Simulation summary

vdW-DF2 predicts that La₄SbSeS₂ (Pmmm) (remark: doubtful: it includes the strain energy of another functional's geometry) has an excess enthalpy over a mechanical mixture of Pmmm La₄SbSe₃ and Pmmm La₄SbS₃ of 18.91 meV/atom.